First-principles data

compound, symmetry, method, result
Ir₂TiGa, Fm3̄m, GGA-PBE, density ρ 14.16 g cm⁻³; energy above the convex hull of competing phases 21 meV/atom; E_coh per atom 6.30 eV atom⁻¹; density of states at the Fermi level 1.58 per eV per atom
CsLi₃Cd₂Se₄, P3̄m1, HSE, computed band-gap energy 2.14 eV
KYHgSn, F4̄3m, r²SCAN, density ρ 6.38 g cm⁻³; E_coh per atom 2.53 eV atom⁻¹
KLu(SeO₄)₂, R3̄, r²SCAN, net magnetic moment μ 0.00 μB/atom